First-principles data

Within ωB97M-V/SMD//B3LYP-D4 with no outer waters, [Y(C2H6O7P2)(H2O)7]⁺(aq) (capped square antiprismatic, singlet, ligand bound by 2 phosphoryl O, protonated at alcohol O and phosphoryl O ×2; ligand, in any protonation state: 1-hydroxyethane-1,1-diphosphonate) is found to have a lowest yttrium–phosphoryl O Wiberg bond order of 0.37, a greatest Y–phosphoryl O bond order (Wiberg) to the ligand of 0.43, a minimum yttrium–water Wiberg bond index of 0.22 and a maximum Y–OH₂ Wiberg bond index of 0.29.